DFT results

At the PBEsol level, Hg2Mg4S3Se3 [P3m1, #156] shows a hole mass (harmonic mean over directions) of 0.312 m_e.